Crystal, Symmetry, Case, Functional, Result
ZnCd4S2Te3, Cm, -, HSE06 hybrid DFT, volume 29.9 Å^3/atom
Al2AsSb(0 1 0) slab, R-3m, 3.8 Å thick film, BEEF-vdW, electron work function 4.80 eV
Ba2In, Pnma, "(100) surface, 7.8 Å film", DFT (PBEsol), surface formation energy 0.50 J/m²
Ta4Mo, I4/m, -, DFT (PBEsol), volume 17.1 Å^3/atom